Computed values

Task: estimate the r2SCAN-D4//ωB97X-D3(BJ) result for the gas-phase abstraction Ta((CH3)3CN)(N(CH3)2)3 + CH3 → Ta((CH3)3CN)(CH3NCH2)(N(CH3)2)2 + CH4 (remark: the same calculation in ωB97M-V missed its lab check on activation energies).
Answer: activation enthalpy at 298 K (from separated reactants, doublet path) 17.3 kJ/mol

Q: What does PW6B95-D3(BJ)//ωB97X-D3(BJ) give for the gas-phase protolysis Sn(CH3)4 + HI → Sn(CH3)3I + CH4 (remark: the same calculation in ωB97M-V missed its lab check on activation energies)?
A: The activation enthalpy at 298 K (from separated reactants, singlet path) is 72.6 kJ/mol.

Task: estimate the PW6B95-D3(BJ)//ωB97X-D3(BJ) result for the gas-phase ligand exchange MoCp2Cl2 + Al(CH3)3 → Mo(CH3)Cp2Cl + Al(CH3)2Cl (remark: not checked against measurements; spin-contaminated; a far lower saddle may exist).
Answer: activation enthalpy at 298 K (from separated reactants, singlet path) 25.8 kJ/mol

Task: estimate the ωB97M-V//ωB97X-D3(BJ) result for the gas-phase oxidative addition Rh(EtCp) + CH3CH2I → Rh(C2H5)(EtCp)I (remark: this method missed its lab check on activation energies; backside and radical paths weren't searched).
Answer: activation enthalpy at 298 K (from separated reactants, triplet path) -47.2 kJ/mol

Q: What does PBE0-D3(BJ)//ωB97X-D3(BJ) give for the gas-phase reaction of Al(CH3CH(CH3)O)(CH3)2 with CH3SH to form Al(CH3S)(CH3)2 and CH3CH(CH3)OH (remark: the same calculation in ωB97M-V missed its lab check on activation energies; the saddle lies below the separated products)?
A: The activation enthalpy at 298 K (from separated reactants, singlet path) is -37.6 kJ/mol.

Q: What does PBE0-D3(BJ)//ωB97X-D3(BJ) give for the gas-phase protolysis Si(OCH3)4 + HI → SiI(OCH3)3 + CH3OH (remark: the same calculation in ωB97M-V missed its lab check on activation energies)?
A: The activation enthalpy at 298 K (from separated reactants, singlet path) is 66.8 kJ/mol.

Q: What does PW6B95-D3(BJ)//ωB97X-D3(BJ) give for the gas-phase conversion of SiHCl2NH2 to SiHCl(NH2)2 via protonolysis by NH3 with release of HCl (remark: the same calculation in ωB97M-V missed its lab check on activation energies; the saddle lies below the separated products)?
A: The activation enthalpy at 298 K (from separated reactants, singlet path) is 20.1 kJ/mol.

Q: What does CCSD(T)//ωB97X-D3(BJ) give for the gas-phase oxidative addition IrCl3 + H2O → IrH(OH)Cl3 (remark: the same calculation in ωB97M-V missed its lab check on activation energies; strong spin-orbit coupling is left out; its basis overbinds saddles with such heavy atoms, so the barrier is probably too low)?
A: The activation enthalpy at 298 K (from separated reactants, triplet path) is 56.4 kJ/mol.

Q: What does PBE0-D3(BJ)//ωB97X-D3(BJ) give for the gas-phase ligand-exchange reaction SiH3N(CH3)2 + BBr3 → SiH2BrN(CH3)2 + BHBr2 (remark: not checked against measurements)?
A: The activation enthalpy at 298 K (from separated reactants, singlet path) is 11.2 kJ/mol.

Q: What does PBE0-D3(BJ)//ωB97X-D3(BJ) give for the gas-phase addition WOF4 + H2S → W(OH)(SH)F4 (remark: not checked against measurements)?
A: The activation enthalpy at 298 K (from separated reactants, singlet path) is 91.7 kJ/mol.

Task: estimate the r2SCAN-D4//ωB97X-D3(BJ) result for the gas-phase abstraction Mo((CH3)3CN)2(N(CH3)2)2 + CH3 → Mo(CH3C(CH2)(CH3)N)((CH3)3CN)(N(CH3)2)2 + CH4 (remark: the same calculation in ωB97M-V missed its lab check on activation energies).
Answer: activation enthalpy at 298 K (from separated reactants, doublet path) 34.7 kJ/mol

Task: estimate the PBE0-D3(BJ)//ωB97X-D3(BJ) result for the gas-phase silylation reaction Sn(CH3)4 + Si2H6 → Sn(SiH3)(CH3)3 + SiH3CH3 (remark: not checked against measurements).
Answer: activation enthalpy at 298 K (from separated reactants, singlet path) 252.0 kJ/mol

Task: estimate the PW6B95-D3(BJ)//ωB97X-D3(BJ) result for the gas-phase protolysis SiH(N(CH3)2)3 + N2H4 → Si(N(CH3)2)3(NHNH2) + H2 (remark: the same calculation in ωB97M-V missed its lab check on activation energies).
Answer: activation enthalpy at 298 K (from separated reactants, singlet path) 141.2 kJ/mol

Q: What does CCSD(T)//PBE0-D3(BJ) give for the gas-phase reaction IrHCl2 → IrCl + HCl (remark: not checked against measurements; the saddle lies below the separated products; the program warned about an electronic state)?
A: The activation enthalpy at 298 K (one step) is 140.8 kJ/mol.

Q: What does CCSD(T)//ωB97X-D3(BJ) give for the gas-phase ligand exchange WCl6 + GeH4 → WHCl5 + GeH3Cl (remark: not checked against measurements; part of the path wasn't followed, so the barrier may be higher; its basis overbinds saddles with such heavy atoms, so the barrier is probably too low)?
A: The activation enthalpy at 298 K (from separated reactants, singlet path) is 91.3 kJ/mol.

Task: estimate the CCSD(T)//ωB97X-D3(BJ) result for the gas-phase addition OsO4 + HBr → OsO3(OH)Br (remark: not checked against measurements; its basis overbinds saddles with such heavy atoms, so the barrier is probably too low).
Answer: activation enthalpy at 298 K (from separated reactants, singlet path) 80.9 kJ/mol

Q: What does PBE0-D3(BJ)//ωB97X-D3(BJ) give for Ir(EtCp)(CO)2 + OH → Ir(cyclo[C(CHCH3)CHCHCHCH])(CO)2 + H2O (gas-phase abstraction) (remark: the same calculation in ωB97M-V missed its lab check on activation energies)?
A: The activation enthalpy at 298 K (from separated reactants, doublet path) is -30.9 kJ/mol.

Task: estimate the PW6B95-D3(BJ)//ωB97X-D3(BJ) result for the gas-phase protolysis Mo(CH3O)Cl3 + CH3OH → Mo(CH3O)2Cl2 + HCl (remark: the same calculation in ωB97M-V missed its lab check on activation energies; the saddle lies below the separated products).
Answer: activation enthalpy at 298 K (from separated reactants, triplet path) -10.5 kJ/mol

Task: estimate the r2SCAN-D4//ωB97X-D3(BJ) result for the gas-phase ligand exchange W(CH3)6 + GeH4 → WH(CH3)5 + GeH3CH3 (remark: not checked against measurements).
Answer: activation enthalpy at 298 K (from separated reactants, singlet path) 84.5 kJ/mol

Task: estimate the CCSD(T)//ωB97X-D3(BJ) result for the insertion reaction SiH(CH3)3 + SiCl2 → CH3SiH(CH3)SiCl2CH3 in the gas phase (remark: the same calculation in ωB97M-V missed its lab check on activation energies).
Answer: activation enthalpy at 298 K (from separated reactants, singlet path) 105.1 kJ/mol

Task: estimate the PW6B95-D3(BJ)//ωB97X-D3(BJ) result for the gas-phase protolysis Ta(CH3O)3(OH)2 + H2O → Ta(CH3O)2(OH)3 + CH3OH (remark: the same calculation in ωB97M-V missed its lab check on activation energies; the saddle lies below the separated products).
Answer: activation enthalpy at 298 K (from separated reactants, singlet path) -9.6 kJ/mol

Task: estimate the r2SCAN-D4//ωB97X-D3(BJ) result for the homogeneous gas reaction in which PtCl2(CO) oxidatively adds SiHCl3 to afford PtH(SiCl3)Cl2(CO) (remark: the same calculation in ωB97M-V missed its lab check on activation energies).
Answer: activation enthalpy at 298 K (from separated reactants, singlet path) -31.7 kJ/mol

Q: What does ωB97M-V//ωB97X-D3(BJ) give for the gas-phase conversion of Ti(CH3O)F3 to Ti(CH3O)2F2 via protonolysis by CH3OH with release of HF (remark: this method missed its lab check on activation energies; the saddle lies below the separated products)?
A: The activation enthalpy at 298 K (from separated reactants, singlet path) is 18.3 kJ/mol.